{"compound": "SnGe", "space_group": "P6₃mc", "system": "+1.2% strain applied along the [0001] axis", "method": "PW91", "volume [Å³ per atom]": 30.0}